We ran PBEsol on KNiPS4 [P42/mnm] (+2% biaxial strain in the (001) plane) and found that its volume is 26.7 Å³ per atom.
We ran PET-MAD-S 1.6 (machine-learned potential) on AlGaN2 [R-3m] and found that its volume is 8.8 Å³ per atom.
When Fe8Co7Ni [P4/mmm] (at 9 GPa) is calculated with MEAM (force field), the volume is 11.2 Å³ per atom.
We ran PBEsol on Mg2Cu2SiGeO8 [Imm2] and found that its volume is 9.8 Å³ per atom.